Q: What does r2SCAN give for tetragonal Ba4Cu5O14Sm2Ta(100) in P4/mbm (remark: 4f levels left out)?
A: The ionisation energy is 4.92 eV.

Task: estimate the r2SCAN result for monoclinic GaN4PZn2(10-1) in P21.
Answer: ionisation energy 5.37 eV

Q: What does r2SCAN give for monoclinic Ca3N6Si2Sr2(11-1) in C2/m?
A: The ionisation energy is 2.34 eV.

Task: estimate the r2SCAN result for rhombohedral CaFeO2(10-14) in R-3m.
Answer: ionisation energy 2.21 eV

Q: What does r2SCAN give for monoclinic CaO5Te2(100) in P21/c?
A: The ionisation energy is 6.97 eV.

Task: estimate the r2SCAN+rVV10 result for the (001) surface plane of monoclinic Cs2WO4 (caesium tungstate) in C2.
Answer: ionisation energy 5.50 eV

Q: What does r2SCAN give for monoclinic Ga2Ge2O7(10-1) in P21/c?
A: The ionisation energy is 7.71 eV.

Task: estimate the r2SCAN+rVV10 result for the (301) surface of CrB2O6 in I-42m (no spin).
Answer: ionisation energy 7.73 eV

Q: What does r2SCAN+rVV10 give for the (120) surface of Mg4CdTe5 in I-4?
A: The ionisation energy is 5.98 eV.

Q: What does r2SCAN+rVV10 give for trigonal Ca4Mg2S3Sb2(01-13) in P-3m1?
A: The ionisation energy is 3.56 eV.

Task: estimate the r2SCAN result for orthorhombic ordered InSb0.25As0.75(010) in Pmn21.
Answer: ionisation energy 4.92 eV

Task: estimate the r2SCAN result for rhombohedral NaScSe2(10-14) in R-3m.
Answer: ionisation energy 5.25 eV